Calculated properties

According to r2SCAN + harmonic transition-state theory, migration of the H interstitial in Nb4N3 in I4/mmm, #139 (without tunneling correction, no direction given) (remark: not checked against measurements; a lower path may have been missed) has a D_D/D_H at 100 °C of 2.44, a D_D/D_H at 400 °C of 1.25 and a D_D/D_H at 800 °C of 0.92.